First-principles data

1. Al Σ5(210) with Mg and Ni: PBE boundary energy 0.046 J/m², segregation energy -0.539 eV per solute, boundary expansion 1.15 Å
2. Al2BeO4 (Fd-3m): r²SCAN calculated band gap 7.6 eV [measured: Al2BeO4 (Pnma): band gap = 9.0 eV (approximate value)]
3. ZnK2O2(010) slab (Ibam): r2SCAN+rVV10 ionization potential 2.8 eV
4. GaCoLa2O6 (R-3): r2SCAN+U energy of formation -2.8 eV per atom
5. AgPt4Ge(001) slab (P-1): RPBE adsorption energy of O by RPBE 2.28 eV, adsorption energy of OOH by RPBE 4.31 eV, adsorption energy of O less that of OOH by RPBE -2.03 eV
6. PtMgAs(111) slab (F-43m): r²SCAN surface energy 0.9 J/m²
7. Ir/Co4/Cu1/Ag1 stack under −1.5% strain: GGA-PBEsol strain energy of magnet and cap 2.46 J/m²
8. TiCu4S4(001) slab (I-42m): r2SCAN+rVV10 semilocal ionisation energy 6.22 eV, semilocal electron affinity 4.63 eV
9. Re6Te3Se8 (P1): r2SCAN+rVV10 density 8.38 g/cm³, energy above competing phases 27 meV/atom, cohesive energy 4.88 eV/atom
10. Hf2ScPo3Te3(0001) slab (P-31m): r2SCAN+rVV10 work function 5.4 eV
11. Al20V2Sr (Fd-3m): r²SCAN volume 17 Å³ per atom
12. PtTe (R-3m): r2SCAN+D4 density 11.19 g/cm³, energy above competing phases 149 meV/atom, states at Fermi level 0.50 per eV per atom
13. elpasolite BiNaCs2Br6: r²SCAN net moment 0.0 μB per atom
14. Al3SiCN3 (P3m1): r²SCAN calculated band gap 3.5 eV
15. TiHgO3 (R-3c): r²SCAN energy of formation -2.1 eV per atom
16. In3RbBr4 (Pmmn): r2SCAN+rVV10 calculated band gap 1.8 eV
17. Lu3CaO2N2(100) slab (P4/mmm): GGA-PBE surface energy 0.9 J/m²
18. Bi2Mg2Sr (P-3m1): r2SCAN+rVV10 volume 32 Å³ per atom
19. 10^20 cm⁻³ Ga-doped germanium grown at a temperature of 800 °C: HSE (25% exact exchange in Si, 33% in Ge) defect energies in mass action log10 of the holes per cm³ 20.00, supersaturation -0.428 eV
20. TaON (C2/m): r2SCAN+rVV10 density 8.73 g/cm³, energy above competing phases 78 meV/atom, cohesive energy 7.49 eV/atom
21. TiBrCl (P-3m1): HSE06+D3 calculated band gap 1.7 eV
22. Rh2CaP2(103) slab (I4/mmm): r²SCAN work function 3.7 eV
23. PtRb2Br4 (P4/mmm): HSE calculated least direct gap 2.92 eV
24. Hf2N2Te(001) slab (Immm): r2SCAN+rVV10 surface energy 0.8 J/m²